Simulation summary

baddeleyite-type HfO2, yttrium-on-hafnium substitution paired with an indium-on-hafnium substitution, charge -1, spin 1/2, about C1 symmetry, nucleus: O with 2 Hf at 2.14 to 2.18 Å, 1 In at 2.19 Å and 1 Y at 2.32 Å, 2.47 Å from the atom with the most spin by HSE06 (remark: this charge is never the stable one) → isotropic ¹⁷O hyperfine coupling a -15.7 MHz, axial ¹⁷O hyperfine coupling b (A∥ = a + 2b) -16.0 MHz, net spin on the atom (in its Voronoi cell) 0.092 electrons, net s spin on the atom (in its PAW sphere) 0.003 electrons, net p spin on the atom (in its PAW sphere) 0.082 electrons
sapphire (Al2O3), fluorine-on-oxygen substitution paired with a calcium-on-aluminum substitution, charge +1, spin 1/2, about C1 symmetry, nucleus: O with 3 Al at 1.86 to 1.95 Å, 1 O at 2.12 Å and 1 Ca at 2.13 Å, 2.12 Å from the atom with the most spin by r2SCAN on HSE06 geometries (remark: in a test radical the isotropic part was over 25% off the all-electron value) → isotropic ¹⁷O hyperfine coupling a -83.0 MHz, axial ¹⁷O hyperfine coupling b (A∥ = a + 2b) -67.4 MHz